crystal & symmetry & case & theory & strain energy per atom [meV/atom] & average in-plane stress (tensile positive) [GPa] \\
\hline
cubic rubidium cadmium fluoride & Pm-3m & (110)-plane biaxial strain: -1.5% & WC & 2.445 & -1.616 \\
tetragonal YFe$_{2}$Si$_{2}$ & I4/mmm & +2% (001) biaxial strain, out-of-plane dimension fixed & PET-OMat-S (machine-learned potential) & 11.55 & 5.955 \\